RPBE//rev-vdW-DF2 gives the reaction COOH* → CO2* + H* on Sc/Si-terminated ScSi(010) (axes c < a < b) (remark: the program warned about an electronic state) an Ea from the adsorbed reactant of 1.05 eV. PBEsol (partly with r2SCAN force constants) + T-matrix and Boltzmann transport predicts that an interstitial hydrogen atom in wurtzite AlN (P63mc, No. 186) (charge -1, defect conc. 1E20 cm-3, w/o free-carrier scattering) (remark: the same calculation in r2SCAN missed its lab check on dopants that give free carriers; the defect's scattering is probably a little low) has a mean phonon scattering rate at 2 THz due solely to defect-induced IFC changes of 0.21 ns⁻¹, a mean phonon scattering rate at 3 THz due solely to defect-induced IFC changes of 0.96 ns⁻¹, a mean phonon scattering rate at 4 THz due solely to defect-induced IFC changes of 2.7 ns⁻¹, a mean phonon scattering rate at 6 THz due solely to defect-induced IFC changes of 12 ns⁻¹, a mean phonon scattering rate at 8 THz due solely to defect-induced IFC changes of 48 ns⁻¹ and a mean phonon scattering rate at 12 THz due solely to defect-induced IFC changes of 37 ns⁻¹. r2SCAN+rVV10 gives a C atom (bonded to 2 H, C and Al, and to Mo of the surface; one of 3 alike) of intact adsorbed AlEt3 on clean Mo(110) (surface coverage 0.89 nm⁻²) (remark: at best metastable, as a reacted form is lower) a shortest C–H bond of 1.10 Å, a distance from C to its farthest bonded H neighbor of 1.14 Å, a d(C–C) of 1.53 Å, a bond length d(C-Al) of 2.02 Å, a C(adsorbate)-Mo(surface) bond distance of 2.61 Å and a height relative to the topmost heavy atom of the surface before adsorption of 2.7 Å. B2GP-PLYP-D3(BJ)//ωB97X-D3(BJ) predicts that the gas-phase dissociative ionization e⁻ + Cu(acac)(N2) → Cu(acac) + N2⁺ + 2 e⁻ (acac: acetylacetonato) (remark: not checked against measurements) has a thermodynamic threshold (T = 0 K) of 16.41 eV. LDA + Landauer transport predicts that the C11b MoSi2(110)/O/C11b MoSi2(110) junction with 15.5 O atoms/nm² (bottom-to-top order, close-packed directions parallel) (remark: the same calculation in r2SCAN missed its lab check on sharp joins of pure metals; an idealized interface; sensitive to the cell, as the crystal has few channels; its magnetic state is unsure; a lower structure may exist) has a spin-up resistance-area product of 81.8 fΩ m² and a spin-down areal resistance of 81.8 fΩ m². transition-state theory with Eckart tunneling on r2SCAN-D4//ωB97X-D3(BJ) predicts that the gas-phase reaction HfCl4 + SiF(OSiH3)3 → HfCl3F + SiCl(OSiH3)3 (second reactant: a molecular model of a fluoride; surface modeled: silica) (remark: not checked against measurements; another of the model's groups binds in the highest saddle, which may lie too low) has a log10 of the bimolecular rate constant in cm³/(molecule·s) at 100 °C (high-pressure limit) of -23.7, a log10 of the bimolecular rate constant in cm³/(molecule·s) at 200 °C (high-pressure limit) of -22.1, a log10 of the bimolecular rate constant in cm³/(molecule·s) at 300 °C (high-pressure limit) of -21.1 and a log10 of the bimolecular rate constant in cm³/(molecule·s) at 400 °C (high-pressure limit) of -20.3. r2SCAN gives Au (Fm-3m, No. 225) ((111)[-1-12] shear loading, all other σij = 0) (remark: not checked against measurements; in r2SCAN an instability sets in before the peak) a shear strain (engineering) at peak stress of 15.7 %. binary-encounter-Bethe (BEB) theory on Hartree-Fock orbitals with an ωB97M-V threshold gives gaseous Mo(C4H6)(CO)3 (name: (butadiene)tricarbonylmolybdenum) (remark: not checked against measurements; Hartree-Fock's electronic state may differ from DFT's) a total cross section for ionization by electron impact at 50 eV of 20.9 Å², a total cross section for ionization by electron impact at 70 eV of 22.5 Å², a total cross section for ionization by electron impact at 100 eV of 22.3 Å², a total cross section for ionization by electron impact at 200 eV of 18.3 Å², a total cross section for ionization by electron impact at 500 eV of 11.0 Å² and a total cross section for ionization by electron impact at 1000 eV of 6.75 Å².